GGA-PBEsol gives O atoms dispersed at random in the lattice interstices of Al$_{2}$Cu in No. 140 (concentration of 11.9 per 100 host sites) (remark: a cell changed shape, which a film might not allow) a typical O–O nearest-neighbor distance of 4.45 Å, a typical separation of O from its nearest Cu neighbour of 3.11 Å, a typical separation of O from its nearest Al neighbour of 1.89 Å, a typical Cu–Cu nearest-neighbor distance of 2.36 Å, a typical separation of Cu from its nearest Al neighbour of 2.52 Å and a typical Al–Al nearest-neighbor distance of 2.74 Å.
GGA-PBEsol gives O atoms dispersed at random in the lattice interstices of Ru in No. 194 (concentration of 3.1 per 100 host sites) a typical O–O nearest-neighbor distance of 4.54 Å, a typical separation of O from its nearest Ru neighbour of 1.88 Å and a typical Ru–Ru nearest-neighbor distance of 2.58 Å.